When an O vacancy near the interface of SiO2 on polar GaN surfaces (2.7 Å into amorphous SiO2 from interface 2 (N face, (000-1), of GaN), site bonded to 2 Si) is calculated with DFT-r2SCAN (remark: one site in one model; not converged with the cell's size; the same calculation in HSE06 missed its lab check), the effective electron correlation energy, U_eff, of the defect in charge state +1 is -1.38 eV.
When (O2)_i in a-InGaO (In:Ga = 3:1) (at a site beside a void where it rests at charge 0 as a triplet O2 molecule, with O bonded to In at 2.57 Å, and O bonded to In at 2.47 Å) is calculated with HISS (remark: a learned potential made the glass; not checked against measurements, and a related check on crystals missed; one site in one model), the effective correlation energy U_eff is 0.35 eV.
We ran DFT-HSE06 on extra H atom at an interstitial site near the amorphous Al2O3/amorphous InGaZnO4 interface (2.1 Å inside a-InGaZnO4 from interface 1, coordinated by 1 O (q = +1) or 1 Zn (q = -1)) (remark: one site in one model; this method missed its lab check) and found that its effective electron correlation energy, U_eff, of the defect in charge state 0 is -4.36 eV.
We ran TASK on V_O near the a-HfO2/a-InGaZn4O7 interface (3.1 Å from interface 2 in a-HfO2, coordinated by 3 Hf and 1 Zn) (remark: one site in one model; a nearby site is lower; a lower state of another sort isn't counted; not converged with the cell's size; a lower structure may be missing; the same calculation in HSE06 missed its lab check) and found that its effective electron correlation energy, U_eff, of the defect in charge state +1 is -0.70 eV.
We ran DFT-HSE06 on an interstitial O2 molecule in amorphous Ga-Zn oxide (Ga:Zn = 1:2) (at a site beside a void where it rests at charge 0 as a triplet O2 molecule, with O bonded to no metal, and O bonded to Zn at 2.48 Å) (remark: a learned potential made the glass; not checked against measurements, and a related check on crystals missed; one site in one model; includes a lasting rearrangement of the glass) and found that its effective correlation energy U_eff is 0.05 eV.
We ran HSE06 (relaxed in HSE06) on oxygen interstitial (O_i) in amorphous In-Zn oxide with In:Zn = 5:1 (at a site where it rests at charge 0 as a peroxide ion, with O bonded to Zn at 1.98 Å, Zn at 2.05 Å, In at 2.22 Å, and O bonded to Zn at 2.01 Å, In at 2.42 Å, In at 2.44 Å) (remark: a learned potential made the glass; not checked against measurements, and a related check on crystals missed; one site in one model; includes a lasting rearrangement of the glass) and found that its effective correlation energy U_eff is -1.04 eV.
We ran DFT-r2SCAN on an O2 molecule at an interstitial site in amorphous InGaZnO with an In:Ga:Zn ratio of 3:2:1 (at a site next to a void, relaxing in charge state 0 to triplet O2 with one O–In bond of 2.63 Å and the other O not bonded to any metal) (remark: a learned potential made the glass; not checked against measurements, and a related check on crystals missed; one site in one model) and found that its effective correlation energy U_eff is 0.67 eV.
When interstitial O in amorphous In-Zn oxide (In:Zn = 2:1) (at a site where it rests at charge 0 as a peroxide ion, with O bonded to In at 2.26 Å, In at 2.31 Å, In at 2.34 Å, and O bonded to In at 2.22 Å, In at 2.33 Å, Zn at 2.47 Å) is calculated with DD-PBE0 (remark: a learned potential made the glass; not checked against measurements, and a related check on crystals missed; a single hole may be bound too weakly; one site in one model), the effective correlation energy U_eff is -0.82 eV.
We ran DFT-r2SCAN on interstitial H near the SiO2/Si(110) interface (depth 0.1 Å in Si (interface 2), bonded to 2 Si in charge state +1 and to 1 Si in charge state -1) (remark: one site in one model; its depth differs with its charge; the same calculation in HSE06 missed its lab check) and found that its effective electron correlation energy, U_eff, of the defect in charge state 0 is -0.29 eV.
We ran DFT-r2SCAN on (O2)_i in a-InGaO (In:Ga = 1:5) (void-adjacent site where it sits as triplet O2 in charge state 0, neither O bonded to a metal) (remark: a learned potential made the glass; not checked against measurements, and a related check on crystals missed; one site in one model) and found that its effective correlation energy U_eff is 0.21 eV.
When extra H atom at an interstitial site near the amorphous HfO2/amorphous InGa3Zn2O8 interface (0.6 Å inside a-InGa3Zn2O8 from interface 2, coordinated by 1 O (q = +1) or by 1 Ga and 1 Hf (q = -1)) is calculated with TASK (remark: one site in one model; the same calculation in HSE06 missed its lab check), the effective electron correlation energy, U_eff, of the defect in charge state 0 is -4.68 eV.
We ran DFT-r2SCAN on an O vacancy near the interface of HfO2/SiO2 on Si(001) (0.9 Å into the amorphous SiO2 from interface 4, the lower (001) face of Si against SiO2, at a site bonded to 2 Si) (remark: one site in one model; not converged with the cell's size; the same calculation in HSE06 missed its lab check) and found that its effective electron correlation energy, U_eff, of the defect in charge state +1 is -1.12 eV.